surface reaction cyclo[CH(O)CHCH2CH2CHCH](ads) → cyclo[CH(O)CHCHCH2CHCH](ads) + H(ads) on Ir(100) by harmonic transition-state theory on r2SCAN+rVV10//rev-vdW-DF2 (remark: the same calculation in rev-vdW-DF2 missed its lab check on barriers) → 200 °C forward rate constant, log10(k/s⁻¹) 10.0, 300 °C forward rate constant, log10(k/s⁻¹) 10.4, 400 °C forward rate constant, log10(k/s⁻¹) 10.8, base-10 logarithm of the per-site reverse rate constant in s⁻¹ at 300 °C and unit coverages 3.5
the reaction H2* → 2 H* on Si-terminated TaSi2(10-12) precovered with 15.7 H per nm², 1.53 nm² cell by harmonic transition-state theory on r2SCAN+rVV10//rev-vdW-DF2 (remark: the same calculation in rev-vdW-DF2 missed its lab check on clean surfaces' barriers; the surface itself rearranges; the layer rearranges into a lower form than its reference; the layer has a lower arrangement that the search missed; counts from the reactant's rearranged layer; the search may have missed a lower arrangement of the layer; DFT didn't follow the whole path) → 200 °C forward rate constant, log10(k/s⁻¹) -0.7, 300 °C forward rate constant, log10(k/s⁻¹) 1.0, 400 °C forward rate constant, log10(k/s⁻¹) 2.3